Simulation summary

1. AgCl6CoCs2 (space group #164): WC (remark: doubtful: it includes the strain energy of another functional's geometry) formation energy -1.2 eV/atom
2. Zn2HgSe2Te (space group Cm): LDA+U computed band gap 0.4 eV
3. Co21NiPt2 (space group Immm): DFT-PBEsol average volume per atom 11 Å^3/atom
4. Co4Ni3 (space group #139): EAM (force field) average volume per atom 11 Å^3/atom